* tetragonal Pt₅AgSi (space group P4/mmm, No. 123), r2SCAN-optimized geometry: DFT (PBEsol) ρ₀λ product along a (constant mean free path approximation) 8.15 ×10⁻¹⁶ Ω m², (ρ₀λ)_c, constant mean free path 8.30 ×10⁻¹⁶ Ω m², resistivity × mean free path (constant MFP, based on direction-averaged conductivity) 8.20 ×10⁻¹⁶ Ω m²
* Zr5NiSb3 (space group P63/mcm), r2SCAN structure: DFT (r2SCAN) ρ₀λ product along a (constant mean free path approximation) 33.6 ×10⁻¹⁶ Ω m², (ρ₀λ)_c, constant mean free path 9.35 ×10⁻¹⁶ Ω m², resistivity × mean free path (constant MFP, based on direction-averaged conductivity) 18.0 ×10⁻¹⁶ Ω m²
* orthorhombic CaPdAl (space group Pbcm, No. 57), r2SCAN-relaxed structure, c < a < b: LAK ρ₀λ product along a (constant mean free path approximation) 44.9 ×10⁻¹⁶ Ω m², product of bulk resistivity and electron mean free path for current along b, with constant mean free path 14.4 ×10⁻¹⁶ Ω m², (ρ₀λ)_c, constant mean free path 21.1 ×10⁻¹⁶ Ω m², resistivity × mean free path (constant MFP, based on direction-averaged conductivity) 21.5 ×10⁻¹⁶ Ω m²
* tetragonal Ca₂Pd₃Sb₄ (space group I4/mmm, No. 139), r2SCAN-optimized geometry: DFT (r2SCAN) ρ₀λ product along a (constant mean free path approximation) 14.4 ×10⁻¹⁶ Ω m², (ρ₀λ)_c, constant mean free path 90.7 ×10⁻¹⁶ Ω m², resistivity × mean free path (constant MFP, based on direction-averaged conductivity) 20.0 ×10⁻¹⁶ Ω m²
* orthorhombic Y₃Pd₂Si₃ (space group Cmcm, No. 63), r2SCAN-relaxed structure, a < b < c: DFT (r2SCAN) ρ₀λ product along a (constant mean free path approximation) 25.1 ×10⁻¹⁶ Ω m², product of bulk resistivity and electron mean free path for current along b, with constant mean free path 25.2 ×10⁻¹⁶ Ω m², (ρ₀λ)_c, constant mean free path 79.5 ×10⁻¹⁶ Ω m², resistivity × mean free path (constant MFP, based on direction-averaged conductivity) 32.6 ×10⁻¹⁶ Ω m²
* Rh5Ge3 (space group Pbam), r2SCAN structure, axes c < a < b: LAK ρ₀λ product along a (constant mean free path approximation) 18.7 ×10⁻¹⁶ Ω m², product of bulk resistivity and electron mean free path for current along b, with constant mean free path 28.8 ×10⁻¹⁶ Ω m², (ρ₀λ)_c, constant mean free path 15.9 ×10⁻¹⁶ Ω m², resistivity × mean free path (constant MFP, based on direction-averaged conductivity) 19.9 ×10⁻¹⁶ Ω m²
* face-centered cubic gold: RPBE (remark: not checked against measurements) ρ₀λ figure of merit in the constant-mean-free-path approximation 8.82 ×10⁻¹⁶ Ω m²
* rhombohedral TlMo₆Se₈ (space group R3̄, No. 148), r2SCAN-optimized geometry: DFT (PBEsol) ρ₀λ product along a (constant mean free path approximation) 46.7 ×10⁻¹⁶ Ω m², (ρ₀λ)_c, constant mean free path 40.5 ×10⁻¹⁶ Ω m², resistivity × mean free path (constant MFP, based on direction-averaged conductivity) 44.4 ×10⁻¹⁶ Ω m²
* cubic ReAl₁₂ (space group Im3̄, No. 204), r2SCAN-optimized geometry: DFT (r2SCAN) ρ₀λ figure of merit in the constant-mean-free-path approximation 23.4 ×10⁻¹⁶ Ω m²
* cubic RhSn (space group P2₁3, No. 198), r2SCAN-optimized geometry: r2SCAN + SOC ρ₀λ figure of merit in the constant-mean-free-path approximation 48.7 ×10⁻¹⁶ Ω m²
* face-centered cubic aluminum: r2SCAN + SOC (remark: not checked against measurements) ρ₀λ figure of merit in the constant-mean-free-path approximation 5.32 ×10⁻¹⁶ Ω m²
* Lu5NiPb3 (space group P63/mcm), r2SCAN structure: r2SCAN + SOC ρ₀λ product along a (constant mean free path approximation) 36.5 ×10⁻¹⁶ Ω m², (ρ₀λ)_c, constant mean free path 17.4 ×10⁻¹⁶ Ω m², resistivity × mean free path (constant MFP, based on direction-averaged conductivity) 26.7 ×10⁻¹⁶ Ω m²